DFT results

Formula & Symmetry & Theory & Result & measured \\
\hline
Ti2NiPt & Pmm2 & DFT (r2SCAN) & mass per unit volume 9.99 g cm⁻³; energy relative to competing phases 72 meV/atom; atomisation energy per atom 5.59 eV/atom; Fermi-level density of states 0.84 per eV per atom & - \\
RbFeO$_5$S & Pna2$_1$ & DFT (r2SCAN) & mass per unit volume 3.64 g cm⁻³; energy relative to competing phases 50 meV/atom; atomisation energy per atom 4.57 eV/atom & - \\
AuRbSeO$_4$ & P2$_1$/m & r²SCAN+rVV10 & mass per unit volume 5.70 g cm⁻³; energy relative to competing phases 69 meV/atom; atomisation energy per atom 3.62 eV/atom & - \\
MnS & P63/mmc & DFT (r2SCAN) & mass per unit volume 4.24 g cm⁻³; atomisation energy per atom 4.18 eV/atom & MnS (Fm-3m): cohesive energy 4.03 eV per atom; MnS (cubic, Fm-3m): density 3.99 g/cm³ (theoretical density) \\
Gd$_2$AsTe & I4$_1$/amd & DFT (r2SCAN) & mass per unit volume 7.71 g cm⁻³; atomisation energy per atom 4.97 eV/atom; Fermi-level density of states 0.41 per eV per atom & - \\
InAu$_2$La$_2$ & P4/mbm & DFT (PBE) & mass per unit volume 9.64 g cm⁻³; energy relative to competing phases -23 meV/atom; atomisation energy per atom 4.19 eV/atom; Fermi-level density of states 0.74 per eV per atom & - \\
Be$_{13}$C$_5$N$_2$ & I$\bar{4}$m2 & DFT (PBE) & mass per unit volume 2.50 g cm⁻³; energy relative to competing phases 48 meV/atom; atomisation energy per atom 5.31 eV/atom & - \\
SnTl$_3$F$_5$ & Cmcm & DFT (r2SCAN) & mass per unit volume 6.99 g cm⁻³; energy relative to competing phases 12 meV/atom; atomisation energy per atom 3.61 eV/atom & - \\